{"formula": "Ta2NiSi2", "sg": "C2/m", "case": "(100) surface, 8.3 Å film", "xc": "r2SCAN", "surface energy [J/m2]": 2.98}
{"formula": "(001) Au₆Ag₅Cu surface", "sg": "No. 71", "case": "slab thickness = 6.1 Å", "xc": "PBEsol", "surface energy [J/m2]": 1.18}
{"formula": "(11-20) V₂Ru₃Ge₂ surface", "sg": "No. 160", "case": "slab thickness = 10.4 Å", "xc": "r2SCAN+SOC", "remark": "doubtful: it includes the strain energy of another functional's geometry", "surface energy [J/m2]": 2.26}
{"formula": "(001) In₆GaSn₂ surface", "sg": "No. 12", "case": "slab thickness = 10.1 Å", "xc": "HSE06", "remark": "doubtful: it includes the strain energy of another functional's geometry", "surface energy [J/m2]": 0.38}
{"formula": "(110) Heusler Co₂MnGa surface", "sg": "No. 225", "case": "slab thickness = 8.0 Å", "xc": "vdW-DF-cx", "remark": "doubtful: it includes the strain energy of another functional's geometry", "surface energy [J/m2]": 2.70}
{"formula": "(110) antifluorite Mg₂C surface", "case": "slab thickness = 11.5 Å", "xc": "PET-OMAD-S (machine-learned potential)", "surface energy [J/m2]": 1.39}
{"formula": "CaPt2GeSi", "sg": "P4/nmm", "case": "(100) surface, 12.7 Å film", "xc": "PET-OMAD-S (machine-learned potential)", "surface energy [J/m2]": 0.91}
{"formula": "(110) BaCaZn surface", "sg": "No. 123", "case": "slab thickness = 5.5 Å", "xc": "LDA", "surface energy [J/m2]": 0.74}
{"formula": "Zr2TiSi2", "sg": "P4/mbm", "case": "(100) surface, 10.2 Å film", "xc": "PBEsol", "surface energy [J/m2]": 2.55}
{"formula": "(100) KNa₂CrO₄ surface", "sg": "No. 121", "case": "slab thickness = 14.4 Å", "xc": "PBEsol", "surface energy [J/m2]": 0.47}
{"formula": "(11-20) SrBeAsH surface", "sg": "No. 156", "case": "slab thickness = 5.9 Å", "xc": "r2SCAN", "surface energy [J/m2]": 0.84}
{"formula": "(10-11) Sc₃Zr₂N₄ surface", "sg": "No. 166", "case": "slab thickness = 8.3 Å", "xc": "HISS", "remark": "doubtful: it includes the strain energy of another functional's geometry", "surface energy [J/m2]": 2.76}
{"formula": "(100) LuZnSn₂ surface", "sg": "No. 129", "case": "slab thickness = 6.4 Å", "xc": "r2SCAN", "surface energy [J/m2]": 0.98}
{"formula": "Ta5W4Zn", "sg": "P4/mmm", "case": "(101) surface, 12.7 Å film", "xc": "r2SCAN+SOC", "remark": "doubtful: it includes the strain energy of another functional's geometry", "surface energy [J/m2]": 3.42}
{"formula": "(010) arsenopyrite-type IrN₂ surface", "case": "slab thickness = 7.3 Å", "xc": "MACE-MPA-0+D3(BJ) (machine-learned potential)", "remark": "doubtful", "surface energy [J/m2]": 2.62}
{"formula": "(101) LaCu₂Zn₄ surface", "sg": "No. 139", "case": "slab thickness = 12.1 Å", "xc": "MACE-MPA-0 (machine-learned potential)", "surface energy [J/m2]": 1.03}
{"formula": "(100) BaAg₃Sn surface", "sg": "No. 107", "case": "slab thickness = 5.0 Å", "xc": "PBEsol", "surface energy [J/m2]": 0.74}
{"formula": "brookite (TiO₂)", "case": "(010) surface plane, slab thickness = 13.8 Å", "xc": "LDA", "remark": "doubtful: it includes the strain energy of another functional's geometry", "surface energy [J/m2]": 1.19, "measured": "TiO2 (brookite, Pbca): mean surface energy 1 J/m² (calorimetry)"}
{"formula": "Ba2FeBiO6", "sg": "Fm-3m", "case": "(110) surface, 8.7 Å film", "xc": "r2SCAN", "remark": "not the ground state", "surface energy [J/m2]": 0.75}
{"formula": "(110) NbWMo₂ surface", "sg": "No. 216", "case": "slab thickness = 6.7 Å", "xc": "PBEsol", "surface energy [J/m2]": 3.25}
{"formula": "(10-10) TiCoGe surface", "sg": "No. 186", "case": "slab thickness = 10.3 Å", "xc": "r2SCAN", "surface energy [J/m2]": 2.50}
{"formula": "(001) BaAg₂HfSe₄ surface", "sg": "No. 23", "case": "slab thickness = 12.7 Å", "xc": "PET-OMat-S (machine-learned potential)", "surface energy [J/m2]": 0.15}
{"formula": "(110) AgBi₃O₄Br₂ surface", "sg": "No. 38", "case": "slab thickness = 7.8 Å", "xc": "HSE12", "remark": "doubtful: it includes the strain energy of another functional's geometry", "surface energy [J/m2]": 0.51}
{"formula": "(101) MnGe₂ surface", "sg": "No. 140", "case": "slab thickness = 13.2 Å", "xc": "optB86b-vdW", "remark": "doubtful: it includes the strain energy of another functional's geometry", "surface energy [J/m2]": 1.53}